Within r2SCAN meta-GGA, the (100) surface of Ti3InN (Pm-3m) (remark: on the Ti2N side of (100), next to In and Ti) is found to have an E_ads(dissociated N2, adjacent fragments, r2SCAN) of -2.77 eV.
MgHg2Te3 (P3m1) was studied in r²SCAN+rVV10 (remark: without spin-orbit coupling), where its calculated band gap equals 0.24 eV.
Within r2SCAN meta-GGA, a (10-2)-oriented BaPd2Se4 surface (P2_1/m, monoclinic) is found to have a surface energy γ of 0.53 J m-2.
Within r2SCAN meta-GGA, BeCu2SnTe4 (I-42m, tetragonal) is found to have a crystallographic density Dx of 5.88 g cm⁻³, an energy relative to the most stable decomposition products of 23 meV per atom and an energy of cohesion of 3.22 eV atom⁻¹.
a (01-12)-oriented C3Ga2V5 surface (R-3m, rhombohedral) was studied in RPBE, where its DFT-RPBE adsorption energy Ead of molecularly adsorbed N2 equals -0.39 eV.
Within DFT (PBEsol), MnNi4 (I4/m, tetragonal) is found to have a heat of formation of -0.02 eV atom⁻¹.
The (100) surface of Cu2HgSiTe2Se2 (C2) was studied in r2SCAN meta-GGA, where its surface energy γ equals 0.28 J m-2.
Within r²SCAN+rVV10, AsScTe (P4/nmm, tetragonal) is found to have a crystallographic density Dx of 6.22 g cm⁻³, an energy relative to the most stable decomposition products of 40 meV per atom, an energy of cohesion of 4.38 eV atom⁻¹ and a total density of states (TDOS) at EF of 0.32 per eV per atom.
Al2Pd5U (I4/mmm, tetragonal) was studied in r2SCAN meta-GGA, where its calculated band gap equals 0.00 eV.
a (010)-oriented AlRh2Sc6 surface (Immm, orthorhombic) was studied in r2SCAN meta-GGA, where its workfunction equals 2.87 eV.
Within r2SCAN meta-GGA, a (010)-oriented Al5BaNi2 surface (Immm, orthorhombic) (spin-paired calculation) is found to have a surface energy γ of 1.29 J m-2.
AsCdGePSn (P1, triclinic) was studied in r²SCAN+rVV10, where its heat of formation equals -0.06 eV atom⁻¹.
a (010)-oriented Al5Cu5Pb2 surface (Cmmm, orthorhombic) (slab: large) was studied in r2SCAN meta-GGA, where its H adsorption energy (r2SCAN) equals -0.306 eV.
a (11-1)-oriented CuSb3Sn2 surface (Cc, monoclinic) was studied in RPBE, where its DFT-RPBE adsorption energy Ead of molecularly adsorbed H2O equals -0.28 eV.
Within r2SCAN meta-GGA, CsCl-type MgY is found to have an incompressibility of 44 GPa. Experimentally, it has a bulk modulus of 42 GPa (Voigt average from measured stiffnesses).
Within r²SCAN+rVV10, a (11-1)-oriented Ag2SnTe3 surface (Cc, monoclinic) (remark: perhaps lowered by a distortion) is found to have a surface energy γ of 0.40 J m-2.
Within r²SCAN+D4, N2Y3 (R-3m, rhombohedral) is found to have a total magnetic moment per atom of 0.00 μB per atom.
The (103) surface of BaMn2O3 (Immm) was studied in r2SCAN meta-GGA, where its surface energy γ equals 0.89 J m-2.
a (001)-oriented Rb2SSe2 surface (Cmc2_1, orthorhombic) was studied in r²SCAN+rVV10, where its surface energy γ equals 0.25 J m-2.
SbZr2 (I4/mmm, tetragonal) was studied in r2SCAN meta-GGA, where its heat of formation equals -0.74 eV atom⁻¹.
Within r²SCAN, against HSE06's band edges, an O antisite on the Zr site in Er4O12Zr3 (P-1, triclinic) (remark: 4f levels left out) is found to have a donor level below the CBM of 4.50 eV, a defect acceptor level above the valence band edge of 1.34 eV and a min(ET − EV, EC − ET) for the deepest defect level of 2.71 eV.
Within RPBE, the (111) surface of TiZnGa2 (P4/mmm) is found to have a hydrogen adsorption energy calculated with the RPBE functional of -0.189 eV.
Within DFT (PBEsol), a (101)-oriented Cu4Sn2Sr surface (I4/mcm, tetragonal) is found to have a workfunction of 3.93 eV.
Within r²SCAN+rVV10, against HSE06's band edges, interstitial Co in Ag2GeTe2S (Cmc21) is found to have a donor level below the CBM of 0.66 eV, a defect acceptor level above the valence band edge of 0.62 eV and a min(ET − EV, EC − ET) for the deepest defect level of 0.06 eV.